Formula	System	Theory	Result
intermediate of the gas-phase protolysis RuCp2 + PH3 → Ru(PH2)Cp + CpH	singlet, whose only reacting bonds are the old Ru-C and the new Ru-P, off the path	ωB97X-D3(BJ)	scissile Ru–C bond distance 2.13 Å; Mayer bond order of the reaction's scissile Ru–C bond 1.80; scissile H–P bond distance 2.32 Å; Mayer bond order of the reaction's scissile H–P bond 0.09; Ru–P separation for the bond created by the reaction 2.37 Å; MBO of the Ru–P bond that forms in the reaction 0.96
the gas-phase reaction Ru(C2H5)Cp(CO)2 + Si(CH3)(OSiH3)3 → Ru(C2H5)(CH3)(CO)2 + Si(OSiH3)3(cyclo[CHCHCHCHCH])	second reactant: a molecular model of a methyl; surface modeled: a low-k organosilicate	ωB97X-V	r(Ru–C) for the bond formed in the first product 2.07 Å; Mayer bond order (MBO) of the newly formed Ru–C bond in the first product 1.06; charge on Ru in the first product from Hirshfeld population analysis 0.33 e
transition state of the gas-phase reaction Ru(cyclo[CHCHCHCHN])(EtCp) + Si(CH3)(OSiH3)3 → Ru(cyclo[CHCHCHCHN])(CH3) + Si(OSiH3)3(cyclo[C(CH2CH3)CHCHCHCH])	singlet path, step 2 of 2; second reactant: a molecular model of a methyl; surface modeled: a low-k organosilicate	ωB97X-D3(BJ)	scissile Ru–C bond distance 2.01 Å; Mayer bond order of the reaction's scissile Ru–C bond 1.62; scissile Si–C bond distance 3.37 Å; Mayer bond order of the reaction's scissile Si–C bond 0.04; Ru–C separation for the bond created by the reaction 2.09 Å; MBO of the Ru–C bond that forms in the reaction 0.98